Formula	Space group	System	Theory	Mean electron mass [electron masses]
Ga2Se2Te	I4_1md, no. 109	biaxially strained by -0.75% in the (001) plane	PBEsol	0.34